{"formula": "initially bare Cu(111), then modified (added F: 6.1 per nm²)", "case": "recoil ejection of Cu from the surface, kick along the outward normal to the Cu atom, which has 9 Cu-Cu and 1 Cu-F bonds to the surface and lies 1.44 Å below the highest atom, 0.66 nm² cell at 0 K", "xc": "r2SCAN molecular dynamics", "remark": "not checked against measurements; may be off, as the trajectory didn't conserve energy well", "outward kinetic energy left to the Cu once it has escaped (estimated after a recoil of 5.739 eV) [eV]": 0.01}
{"formula": "Pca21-phase Hf0.5Zr0.5O2 doped with 6.25% La and 6.25% Y (cation-site basis) and containing 3.12% compensating O vacancies (O-site basis)", "case": "0 GPa, Hf14Zr14La2Y2O62 quasirandom supercell, single configuration, single domain, 1-axis on the long axis, 3-axis on the polarization vector as defined from cubic fluorite", "xc": "r2SCAN+rVV10", "remark": "not checked against measurements", "elastic constant C11 [GPa]": 333, "elastic constant C22 [GPa]": 366, "elastic constant C33 [GPa]": 370, "elastic constant C23 [GPa]": 133, "elastic constant C13 [GPa]": 120, "elastic constant C12 [GPa]": 140}
{"formula": "gaseous SbCl2(SH)", "case": "name: dichloro(sulfanyl)antimony", "xc": "binary-encounter-Bethe (BEB) theory on G0W0 levels//ωB97X-D3(BJ)", "remark": "not checked against measurements", "electron-impact ionization rate coefficient (Maxwellian electrons, kT = 2 eV) [m³/s]": 4.3e-16, "electron-impact ionization rate coefficient (Maxwellian electrons, kT = 3 eV) [m³/s]": 3.7e-15, "electron-impact ionization rate coefficient (Maxwellian electrons, kT = 5 eV) [m³/s]": 2.4e-14, "electron-impact ionization rate coefficient (Maxwellian electrons, kT = 10 eV) [m³/s]": 1.2e-13}
{"formula": "(0001) surface of ruthenium with every fcc hollow occupied by one hydrogen atom", "case": "N atom (in a molecule with no bond to the surface; bonded to 2 N) of intact adsorbed benzotriazole, surface coverage 0.99 nm⁻²", "xc": "r2SCAN on r2SCAN+rVV10 geometries", "remark": "a charge-transfer final state, so the main line may lie higher", "Bader charge of N (with the core hole, counting its charge) [e]": -0.39, "adsorbate's gain of Bader electrons with the core hole (which overstates the charge transfer)": 0.69}
{"formula": "wurtzite GaN", "sg": "P63mc", "case": "Al on Ga's site next to a vacancy of Ga, net spin 2 μB at charge -1 and 1 μB at charge -2", "xc": "HSE", "remark": "such values missed their lab check", "relaxation energy (charge -1, from the geometry of charge -2) [eV]": 0.53, "Huang Rhys factor (charge -1, from the geometry of charge -2)": 12, "effective phonon energy (charge -1, along the -1/-2 configuration coordinate) [meV]": 37, "relaxation energy (charge -2, from the geometry of charge -1) [eV]": 0.59, "Huang Rhys factor (charge -2, from the geometry of charge -1)": 13, "effective phonon energy (charge -2, along the -1/-2 configuration coordinate) [meV]": 40}
{"formula": "initially pristine α-MoO3(010) after substitution of 2 Cl for each of 5.4 O atoms per nm²", "case": "surface unit cell of 1.29 nm²", "xc": "HSE06//r2SCAN+rVV10", "remark": "a rebuilt layer, which a real surface needn't reach; the slab may be too thin", "shift of the vacuum level from the unmodified surface (against the potential deep in the slab) [eV]": -1.16}
{"formula": "Si–O bond cleavage in Si(OSiH3)(OH)2-OH (a cluster model of SiO2) by HF together with H3O⁺ in aqueous solution", "case": "associative route in 1 M pre-associated etchant with 3 extra explicit solvent waters", "xc": "ωB97M-V/SMD//B3LYP-D4", "remark": "this method missed its lab check", "electronic energy of the reactant complex relative to the separated reactants [kJ/mol]": -41.8}
{"formula": "ZnO", "sg": "P63mc", "case": "wurtzite structure, in tension along [2-1-13], other stresses relaxed", "xc": "r²SCAN", "transverse strain (along [01-10], at 1% tensile strain) [%]": -0.3, "transverse strain (along [01-10], at 2.5% tensile strain) [%]": -0.8, "transverse strain (along [01-10], at 5% tensile strain) [%]": -1.4, "transverse strain (along [01-10], at 7.5% tensile strain) [%]": -2.0, "transverse strain (along [01-10], at 10% tensile strain) [%]": -2.5, "transverse strain (along [01-10], at 12.5% tensile strain) [%]": -2.9}
{"formula": "gas-phase ion-pair formation e⁻ + Nb(O)Et3 → Nb(O)Et2⁺ + C2H5⁻ + e⁻", "xc": "ωB97M-V//ωB97X-D3(BJ)", "remark": "not checked against measurements", "thermochemical threshold energy at 0 K [eV]": 9.30}
{"formula": "bixbyite diindium trioxide", "case": "C_O, charge state +4, C relaxed off-center, resembling an interstitial–vacancy pair", "xc": "r2SCAN + T-matrix", "remark": "not checked against measurements; the defect's scattering is probably a little low; a charged defect's resonance can depend on the cell's size; the change in the bonds probably reaches beyond the atoms calculated; rough, as an atom is too loosely held to be harmonic", "lowest resonant phonon-scattering frequency (sharp or broad, from the scattering phase shifts) [THz]": 2.2}
{"formula": "Ti5Si3", "sg": "P63/mcm", "case": "Ir migration by the vacancy mechanism, on Ti's site, paired with a vacancy of Ti", "xc": "PBEsol on r2SCAN geometries", "remark": "not checked against measurements", "solute-vacancy binding energy (positive if they attract) [eV]": 0.36}
{"formula": "one adsorbed P atom on an Pt(111) substrate", "xc": "r2SCAN+rVV10", "remark": "not checked against measurements; the program warned about an electronic state", "adsorption energy from the free atom (negative if bound) [eV]": -5.890}
{"formula": "clean Si(100)-p(2×2) (buckled dimers) + 1.7 HF/nm²", "case": "recoil ejection of SiF from the surface, recoil group: whole SiF, direction: outward normal, Si-Si bonds to surface: 3, depth of group's Si below highest atom: 1.50 Å, cell: 1.18 nm², temperature: 0 K", "xc": "r2SCAN+rVV10 on r2SCAN geometries", "remark": "the same calculation in r2SCAN missed its lab check on differences between elements' cohesive energies", "frozen-atom removal energy (to take neutral SiF far away with every atom frozen) [eV]": 6.43}
{"formula": "gaseous ZrCl3(NSi2H6)", "case": "name: trichloro(disilylamido)zirconium", "xc": "CCSD(T)//ωB97X-D3(BJ)", "remark": "not checked against measurements", "vertical ionization energy [eV]": 10.43, "adiabatic ionization energy [eV]": 9.63, "vertical electron affinity [eV]": 0.63, "adiabatic electron affinity [eV]": 1.34, "anion vertical detachment energy [eV]": 2.00}
{"formula": "HfO2", "sg": "Pca21", "case": "C on O's site next to N on O's site, charge 0, spin 1/2, on the O site with 4 Hf at a mean 2.18 Å and the O site with 4 Hf at a mean 2.18 Å, about C1 symmetry, nucleus: Hf with 6 O at 2.03 to 2.38 Å and 1 C at 2.57 Å, 2.57 Å from the atom with the most spin", "xc": "PBEsol on HSE06 geometries", "remark": "the electron may be partly the host's own", "net spin on the atom (in its Voronoi cell) [electrons]": 0.048}
{"formula": "monoclinic zirconium(IV) oxide", "sg": "No. 14", "case": "Ge_Zr–Sr_Zr pair, charge -1, spin 1/2, about C1 symmetry, nucleus: O with 1 Ge at 1.85 Å, 1 O at 2.12 Å, 1 Zr at 2.17 Å and 1 Sr at 2.54 Å, 2.12 Å from the atom with the most spin", "xc": "r2SCAN on HSE06 geometries", "remark": "this charge is never the stable one", "quadrupole coupling eQVzz/h of ¹⁷O [MHz]": 7.50, "net spin on the atom (in its Voronoi cell) [electrons]": 0.463}
{"formula": "IrO2", "sg": "P42/mnm", "case": "interstitial B, under 1 bar each of B2H6 and H2, if no compound forms", "xc": "r2SCAN+rVV10 on rescaled r2SCAN geometries", "remark": "not checked against measurements; beyond the dilute limit, so only a formal value", "log10 of the solubility in B atoms per host atom (100 °C)": 13.7, "log10 of the solubility in B atoms per host atom (400 °C)": 9.7, "log10 of the solubility in B atoms per host atom (800 °C)": 7.9}
{"formula": "HfZrO4", "sg": "Pc", "case": "N on O's site next to Sc on Hf's site, polar orthorhombic phase, Hf and Zr in alternate (001) planes, charge +1, spin 1/2, on the O site with 2 Hf and 1 Zr at a mean 2.11 Å, about C1 symmetry", "xc": "PBEsol on HSE06 geometries", "net spin on all the Hf atoms [electrons]": 0.01, "net spin on all the N atoms [electrons]": 0.70, "net spin on all the O atoms [electrons]": 0.27, "net spin on all the Sc atoms [electrons]": 0.00, "net spin on all the Zr atoms [electrons]": 0.01}
{"formula": "bare rutile TiO2(110)", "case": "surface O atom (bonded to H and 2 Ti; level with the adsorbate-free surface's top heavy atom) beside reacted acetylacetone (enol) (split into C5H7O2 (on Ti) and H (on O)), coverage 0.87 per nm²", "xc": "r2SCAN on r2SCAN+rVV10 geometries", "remark": "other products may be lower", "Bader charge of O (ground state) [e]": -1.25, "Bader charge of O (with the core hole, counting its charge) [e]": -0.83}
{"formula": "the gas-phase protolysis WBr5 + (CH3)3CNH2 → W((CH3)3CNH)Br4 + HBr", "xc": "ωB97X-D3(BJ)", "W-N distance (new bond in the first product) [Å]": 1.85, "W-N Mayer bond order (new bond in the first product)": 1.42, "Hirshfeld charge on the W in the first product [e]": 0.46, "H-Br distance (new bond in the second product) [Å]": 1.42, "H-Br Mayer bond order (new bond in the second product)": 0.99}
{"formula": "Cl substituting for Si at the coincidence interface of tetragonal MoSi2(110) with N-terminated WC-type TaN(0001)", "case": "one solute atom per 0.71 nm², matched at 4:9 surface cells, rotated by 0.1°, TaN strained by 2.8% and 2.5%", "xc": "r²SCAN", "remark": "not checked against measurements; an idealized interface, with no sites tried inside the TaN; the fracture surfaces are metastable; the host has moments that may be an artifact", "free-surface segregation energy from a substitutional site in bulk MoSi2 (negative if bound) (solute on the MoSi2 fracture surface) [eV]": -7.36}
{"formula": "orthorhombic molybdenum hemicarbide", "sg": "No. 60", "case": "ζ-Fe2N structure type, a < c < b setting, uniaxial tensile stress along [001] with all other stress components relaxed to zero", "xc": "r²SCAN", "remark": "past the first instability in r2SCAN", "strain energy (at 15% tensile strain) [meV/atom]": 242.6, "strain energy (at 17.5% tensile strain) [meV/atom]": 306.7, "strain energy (at 20% tensile strain) [meV/atom]": 371.4, "strain energy (at 22.5% tensile strain) [meV/atom]": 435.8, "strain energy (at 25% tensile strain) [meV/atom]": 498.6, "strain energy (at 27.5% tensile strain) [meV/atom]": 558.7}
{"formula": "amorphous Ga-Zn oxide (Ga:Zn = 5:1)", "case": "Ga atom (bonded to 6 O at 1.89 to 2.13 Å), defect-free, quenched sample 7", "xc": "r2SCAN with semicore states", "remark": "such values missed their lab check; a learned potential made the glass", "quadrupole coupling C_Q of ⁷¹Ga [MHz]": -23.5}
{"formula": "4H-carborundum", "case": "P_Si–Sc_Si pair, 4H phase, q = 0, Si lattice site with 4 Si–C distances of 1.88–1.89 Å", "xc": "r²SCAN", "remark": "such values missed their lab check", "initial-state Si 2p binding-energy shift from the perfect crystal (one atom 4.6 Å from the defect's centre) [eV]": 0.06, "initial-state Si 2p binding-energy shift from the perfect crystal (one atom 4.7 Å from the defect's centre) [eV]": -0.22}